First-principles data

Task: estimate the r2SCAN result for a Ga atom (bonded to 4 O; 2.37 Å from the defect) at interstitial H (charge -1; as a hydroxyl; nearest metals Ga at 2.4 Å, In at 2.6 Å, In at 2.6 Å, Zn at 3.0 Å and Ga at 3.2 Å) in InGaZnO4 (amorphous, quench rate = 270 K/ps) (remark: not checked against measurements; a learned potential made the glass; it may ionize in a larger cell; metals trap two of the electrons, and in HSE06 such forms are almost never as stable as charge +1; includes a lasting rearrangement of the glass; without the cell's charged background, about 0.2 eV higher per unit of positive charge; with the core hole its sign may differ).
Answer: Ga 1s binding energy shift without final-state effects, relative to the Ga average in the defect-free film 0.06 eV and defect-induced initial-state shift in the Ga 1s binding energy of the same atom 0.24 eV